First-principles data

Compound, System, Theory, Remark, Result
α-Si3N4, "Sr-for-Si substitution (Sr_Si), on the 6c site with 4 N neighbours at a mean 1.74 Å", DFT-r2SCAN, this charge state isn't settled, Bader charge of the Sr atom (defect charge +3) 1.58 e; Bader charge of the Sr atom (defect charge 0) 1.52 e; Bader charge of the Sr atom (defect charge -2) 1.49 e
gaseous AlHF, name: fluorohydridoaluminium, ωB97X-D3(BJ), -, Hirshfeld charge on the Al atom 0.45 e; Hirshfeld charge on the H atom -0.14 e; Hirshfeld charge on the F atom -0.31 e; Hirshfeld spin population on the Al atom 0.81; Hirshfeld spin population on the H atom 0.14; Hirshfeld spin population on the F atom 0.05
amorphous phase of In-Ga-Zn-O with 3:1:2 cation stoichiometry, "In atom (neighbours O at 2.08, 2.10, 2.20, 2.21, 2.26 and 2.38 Å; nearest metal Zn at 3.11 Å; 2.81 Å from the defect) at interstitial H (charge +1; as a hydroxyl; nearest metals Ga at 2.4 Å, In at 2.6 Å, In at 2.6 Å, Zn at 2.7 Å and In at 2.8 Å)", HSE06 ΔSCF on r2SCAN geometries, "not checked against measurements; a learned potential made the glass; without the cell's charged background, about 0.2 eV higher per unit of positive charge", core-level In 3d binding-energy shift (relative to its element's mean in the defect-free film) 0.13 eV
OH-terminated α-cristobalite SiO2(101) with 4.9 single Si-OH groups per nm², "band of the symmetric C-H stretch of CH3 bonded to N (4 modes per cell) at the reacting site after the step O-H* + SiMe2(NMe2)2 → O-SiMe(NMe2)2* + CH4, 1.6 nm² cell", DFT-PBEsol, the product may have lower forms, mean length of the stretching bonds 1.109 Å
low-density a-InGaZnO4 model with ρ = 5.24 g·cm⁻³, "24 In atoms, defect-free, quenched sample 4", DFT-r2SCAN, not checked against measurements; a learned potential made the glass, "mean initial-state In 1s binding-energy shift (of the 18 bonded to 5 O, relative to the mean of all) -0.03 eV; mean initial-state In 1s binding-energy shift (of the 4 bonded to 6 O, relative to the mean of all) -0.18 eV"
2H-MoS2 (P63/mmc) with V on 12.5% of the Mo sites (2.3×10²¹ cm⁻³), "bulk layered crystal, periodic array of neutral dopants, at the undoped r2SCAN+rVV10 lattice, no spin-orbit coupling", r2SCAN on r2SCAN+rVV10 geometries, not checked against measurements; the band is ill-defined at some k-points, "band velocity relative to the undoped band's (corrected for the array's band folding, at the Fermi surface) 1; spectral weight kept by the unfolded band (at the Fermi surface) 78 %; share of the band on V (at the Fermi surface) 6.0 %; share of the band on the replaced atom before doping (at the Fermi surface) 7.7 %"
amorphous Ta2O5 surface with an OH density of 4.7 nm⁻², "H2O adsorbed on a full inhibitor layer of butanethiol (bound by BuSH + OH* → C4H9S* + H2O; 3.1 per nm²), 1.27 nm² cell, gas at 10 Pa", transition-state theory on optB88-vdW//r2SCAN+rVV10, r2SCAN+rVV10 missed its lab check on layers' densities and losses; one patch of a glass that a learned potential made; the slab has a lower form, "log10 of the equilibrium fractional coverage by the intact molecule, ignoring reactions (250 °C) -4.8"
β-Ga2O3, "Mg-for-Ga substitution (Mg_Ga), charge 0, spin 1/2, on the Ga site with 6 O at a mean 2.00 Å, about C1 symmetry, nucleus: O with 3 Ga at 1.84 to 1.96 Å, 3.05 Å from the atom with the most spin", PBEsol on HSE06 geometries, -, isotropic ¹⁷O hyperfine coupling a -3.88 MHz; axial ¹⁷O hyperfine coupling b (A∥ = a + 2b) -7.15 MHz; quadrupole coupling eQVzz/h of ¹⁷O 4.25 MHz; net spin on the atom (in its Voronoi cell) 0.045 electrons